a-SiO2 slab with 4.1 surface OH per nm², reaction O-H* + Hf(OtBu)4 → O-Hf(OtBu)3* + tBuOH (Hf(OtBu)4 = tetrakis(tert-butoxo)hafnium) at a full inhibitor layer of (dimethylamino)trimethylsilane (bound by SiMe3(NMe2) + H* → SiC3H9* + C2H7N; 2.8 per nm²), less one molecule per cell,, 1.45 nm² supercell by r2SCAN+rVV10 (remark: one patch of a glass that a learned potential made; the slab has a lower form) → shorter of the two reacting H-O distances at the TS 1.14 Å, longer reacting H-O distance at the transition state 1.30 Å, shorter of the two reacting Hf-O distances at the TS 2.12 Å, longer reacting Hf-O distance at the transition state 2.41 Å